Crystal & Space group & System & Theory & Remark & E_surf [J/m^2] \\
\hline
tetragonal InIr₂Zr & I4/mmm & (100) face, thickness t = 4.3 Å & DFT-PBEsol & - & 2.02 \\
ZrNbNO3 & P21 & (100) surface, 5.0 Å film & WC & doubtful: it includes the strain energy of another functional's geometry & 1.23 \\
rhombohedral CaF₂Sr & R-3m & (10-10) face, thickness t = 11.8 Å & DFT-HSE06 & doubtful: it includes the strain energy of another functional's geometry & 0.52 \\
Zr2NbIn & P4/mmm & (110) surface, 12.4 Å film & r²SCAN+D3(BJ) & - & 2.01 \\